First-principles data

1. AuAg4 (110) (I4/m), film 9.1 angstroms in thickness: r2SCAN electron work function 4.17 eV
2. CoNiZnGe (110) (F-43m), film 8.1 angstroms in thickness: r²SCAN+rVV10 electron work function 4.82 eV
3. HfNb2MoC4 (010) (C2/m), film 7.9 angstroms in thickness: HSE12s electron work function 3.66 eV
4. SnSiTe3 (P-31m), sheet, 2 layers: N12 electron work function 4.51 eV
5. NiAu5Cu6 (010) (Cmmm), film 5.8 angstroms in thickness: r²SCAN+rVV10 electron work function 4.90 eV
6. TiNbCAs (P-6m2), (11-20) surface, 8.1 Å film: optB88-vdW electron work function 3.98 eV
7. Ti3Te (Pm-3m), (111) surface, 14.1 Å film: r2SCAN electron work function 3.80 eV
8. Pd3Au8 (100) (C2/m), film 8.6 angstroms in thickness: r2SCAN electron work function 5.19 eV
9. B19 MoRh (Pmma), (001) surface, 14.3 Å film: PBEsol electron work function 4.92 eV
10. Nb5AlSn2 (101) (I4/mcm), film 4.6 angstroms in thickness: HISS electron work function 4.12 eV
11. Pd2PtSn2 (100) (Cmc21), film 6.5 angstroms in thickness: HSE06 electron work function 4.56 eV
12. YZrCu2Ga2 (11-20) (P-6m2), film 8.5 angstroms in thickness: r2SCAN electron work function 4.09 eV
13. CrB-type YGe (100), film 6.4 angstroms in thickness: PBEsol electron work function 3.83 eV
14. nickel nitride (Ni3N) (P6322), (11-20) face, film 9.1 angstroms in thickness: r²SCAN+rVV10 electron work function 4.62 eV
15. TiRuIrAl, (110) slab, thickness of about 11 Å, with substitution of the outermost Al by In: HSE06 (remark: doubtful: this k-mesh is coarse for a metal) electron work function 4.38 eV
16. Au5Zn2 (001) (C2/c), film 7.3 angstroms in thickness: r²SCAN+D3(BJ)-ATM electron work function 4.92 eV
17. Nb4InC2Se (11-20) (P-6m2), film 6.5 angstroms in thickness: PBEsol electron work function 3.88 eV
18. Mg4SnSb (101) (P4/mmm), film 3.9 angstroms in thickness: r2SCAN electron work function 2.79 eV
19. MoIr, (110) film, about 10 Å thick ({100} on the underlying cubic axes), with Co for the outermost Ir: PBEsol electron work function 4.30 eV
20. Al2C (P-3m1), (11-20) surface, 6.2 Å film: MVS electron work function 4.60 eV
21. NaZrS2 (R-3m), (11-20) surface, 9.1 Å film: r²SCAN+SOC electron work function 3.11 eV
22. NbNi (110) (P4/mmm), film 7.6 angstroms in thickness: LDA electron work function 4.40 eV
23. LaPdSb2, (100) slab, thickness of about 9 Å, with substitution of the outermost Sb by Bi: HSE06 electron work function 3.74 eV
24. TiRh2Al (100) (I4/mmm), film 6.2 angstroms in thickness: LDA electron work function 4.43 eV
25. Zn2ZrGe2 (Cmcm), (110) surface, 11.2 Å film: SG4 electron work function 4.43 eV
26. Hf5RuRh4, (110) slab, ~9 Å thick: SOGGA electron work function 4.10 eV
27. SnAsSe3 (P63mc), freestanding sheet, 2 monolayers: HSE06+D3(BJ) electron work function 5.18 eV
28. half-Heusler HfRuSb (110), film 17.7 angstroms in thickness: HISS electron work function 4.08 eV
29. BaRuP (101) (P4/nmm), film 3.7 angstroms in thickness: optB88-vdW electron work function 3.65 eV
30. MgHfZrPd (P4mm), (110) surface, 9.2 Å film: MGGAC electron work function 3.95 eV
31. ordered Ta1.5Nb1.5Pt (10-10) (R32), film 10.5 angstroms in thickness: HSE06 electron work function 4.02 eV
32. SrLa2Cu6, (10-10) slab, approximately 13 Å in thickness, {11-20}-oriented in the parent hexagonal frame, lithium in place of the outermost copper: WC (remark: doubtful) electron work function 2.71 eV